DFT results

1. Ta$_{2}$Si (I4/mcm), suspended (101)-oriented film, 0.78 nm in thickness,, 12-atomic-layer slab, Ta-terminated on both sides, unrelaxed spacing of 0.34 Å to the subsurface Si layer: PBEsol on rescaled r2SCAN geometries electronic density of states at the Fermi energy, N(E$_{F}$) 0.879 states/(eV atom)
2. amorphous Ti$_{54}$Al$_{36}$O$_{10}$ (a-Ti$_{54}$Al$_{36}$O$_{10}$), structure obtained by quenching the liquid: PBEsol (remark: a learned potential made the glass) D(E$_{F}$) 0.86 states/(eV atom)
3. TaSi$_{2}$ (P6$_{2}$22), free-standing [10$\bar{1}$0] nanowire (d = 0.45 nm), modeled as a periodic Ta$_{3}$Si$_{6}$ cell of 9 atoms: RPBE on rescaled r2SCAN geometries (remark: partly reconstructed from the ideal cut) electronic density of states at the Fermi energy, N(E$_{F}$) 0.548 states/(eV atom)
4. AlCu$_{3}$ (Pmmn), suspended (100)-oriented film, 0.84 nm in thickness,, 4-layer slab, cell setting with a shorter than b: RPBE on rescaled r2SCAN geometries electronic density of states at the Fermi energy, N(E$_{F}$) 0.370 states/(eV atom)